Computed values

transition-state theory on PBE0-D3(BJ) gives the gas-phase reaction ZnH(NMe2) → ZnH2 + MeN=CH2 (remark: not checked against measurements) a base-10 logarithm of the high-pressure limiting rate constant (in s⁻¹) at 200 °C of -5.5, a base-10 logarithm of the high-pressure limiting rate constant (in s⁻¹) at 300 °C of -2.1 and a base-10 logarithm of the high-pressure limiting rate constant (in s⁻¹) at 400 °C of 0.2.
HSE06-D3(BJ)//r2SCAN+rVV10 gives the reaction O-H* + Hf(NEtMe)4 → O-Hf(NEtMe)3* + HNEtMe (Hf(NEtMe)4 = tetrakis(ethylmethylamido)hafnium) on amorphous WO3 with 4.1 OH per nm² (a model of tungsten's native oxide) (1.46 nm² cell) (remark: not checked against measurements; one patch of a glass that a learned potential made) a ΔE_rxn (separated reactants → adsorbed products) of -2.71 eV, a reaction energy to the fully separated products, referenced to the separated reactants of -1.83 eV, a ΔE, separated reactants → separated products, annealed surface of -2.23 eV and an energy cost of desorbing the volatile by-product of 0.89 eV.
DFT-LDA gives a (110) superlattice of rutile TiO2 and SiO2 (1 and 1 cation planes in turn, stress-free, space group Pmm2, the ideal rutile cell's axes a ≤ b) (remark: the same calculation in r2SCAN+rVV10 missed its lab check; the cell is polar, so this may be a frozen ferroelectric's response; undoped rutile TiO2 comes out much too soft) a polar soft-mode frequency ωSM along a of 243 cm⁻¹, a soft-mode frequency along the b axis of 243 cm⁻¹, a frequency of the c-polarised soft phonon of 130 cm⁻¹, a soft-mode share of the a-axis lattice permittivity of 0.44, a soft-mode fraction of the ionic dielectric constant along b of 0.44 and a Δε_soft/ε_ion along c of 0.22.
DD-RSH-CAM predicts that Pd at the Ga position (PdGa) in beta-gallium oxide (on the 4i site with 6 O neighbours at a mean 2.00 Å) (remark: this charge state isn't settled) has a Pd–O nearest-neighbour bond length for charge +1 of 1.97 angstrom, a Pd dopant offset from the lattice site at q = +1 of 0.08 angstrom, a Pd–O nearest-neighbour bond length for charge 0 of 1.96 angstrom, a Pd dopant offset from the lattice site at q = 0 of 0.06 angstrom, a Pd–O nearest-neighbour bond length for charge -1 of 2.12 angstrom and a Pd dopant offset from the lattice site at q = -1 of 0.02 angstrom.
DFT (r2SCAN) gives an O atom (bonded to 1 In, 2 Ga and 1 Zn at 1.92 to 2.28 Å) in low-density amorphous InGaZnO4 (5.53 g/cm³) (defect-free, quenched sample 2) (remark: such values missed their lab check; a learned potential made the glass) an electric quadrupole coupling constant C_Q of the O-17 nucleus of 2.05 MHz and an electric field gradient asymmetry parameter of 0.72.
PBE0-D3(BJ)//ωB97X-D3(BJ) gives the gas-phase dissociative electron attachment e⁻ + Zn(NEtMe) → Zn + NEtMe⁻ (remark: not checked against measurements) a thermodynamic threshold energy at 0 K of -0.11 eV.
RPBE + transition-state theory with a kT/h prefactor predicts that a Ge3≡Ge• dangling bond near the GeO2/Ge(001) interface (1.5 Å into the Ge from interface 2, total charge 0, reaction: Ge• + HF → Ge-F + H) (remark: one path at one site in one model; the released atom ends up bonded, not free; more than one step, with one saddle converged; the reactants have a lower arrangement; not checked against measurements) has a log10 kf (kf in s⁻¹, ZPE-corrected) at 125 °C of -3.1 and a log10 kf (kf in s⁻¹, ZPE-corrected) at 400 °C of 3.7.
PBE0-D3(BJ) on r2SCAN+rVV10 geometries predicts that the reaction Si-O + H2O → Si-OH + H-O of one molecule with one Si-O bond in vitreous SiO2 (lowest found in a search over such bonds) (remark: barely checked against measurements; a learned potential made the glass; probably about 0.2 eV too low, to judge by coupled cluster on molecules; the attacked bond doesn't fully break) has an E(TS) − E(free molecule) − E(empty glass) of 0.47 eV.
r2SCAN+rVV10 predicts that the reaction MoCl5 → MoCl4* + Cl* (dissociative adsorption) on bare Au(111) (1.16 nm² cell) (remark: this method missed its lab check on barriers) has an energy barrier measured from the adsorbed state of 0.37 eV, an apparent barrier referenced to separated reactants of -1.54 eV, a reverse barrier of 0.06 eV and an overall reaction barrier, maximum energy rise from any state to a subsequent state of 0.37 eV.
r2SCAN+rVV10//rev-vdW-DF2 gives the reaction CH3CCCCH2* → CH2CCCCH2* + H* on Ru/Si-terminated CsCl-type RuSi(110) (remark: not checked against measurements) a surface reaction energy ΔE, each adsorbate in its own cell of 0.28 eV.
r2SCAN on r2SCAN+rVV10 geometries predicts that a N-site vacancy defect within a 180° ferroelectric domain wall lying in the (21-30) plane of wurtzite GaN (an IDB* with a kink every 2½ cells, whose step moves those kinks, charge +1, one defect per 87 Å² of wall) (remark: not checked against measurements; uncorrected for its images' field, which can attract the wall) has a barrier to the wall stepping through the defect in the more favourable direction of 0.729 eV, a ΔE‡ of the domain-wall step through the defect, harder direction of 0.729 eV, a maximum cumulative energy rise as the domain wall passes the defect, easier direction of 1.437 eV and a highest overall energy barrier for domain-wall motion past the defect in the harder direction of 1.437 eV.
ωB97M-V/SMD//B3LYP-D4 gives the aqueous cleavage of the Si-H bond of Si(BH3⁻)(SiH3)(OH)-H (a cluster model of silicon with boron) by F⁻ (3 further explicit waters, etchant at 1 mol/L, associative path) (remark: this method missed its lab check; continuum solvation is poor at so high a charge) a gas-phase ΔEel part of the activation Gibbs energy at 25 °C of 293.0 kJ/mol, an implicit-solvent correction to the activation free energy at 25 °C of -257.3 kJ/mol, a ΔZPVE term in ΔG‡ (25 °C) of 11.8 kJ/mol, a thermal enthalpy correction to ΔG‡ (excluding ZPE) at 25 °C of -3.6 kJ/mol and an activation entropy term −TΔS‡ at 25 °C of 61.3 kJ/mol.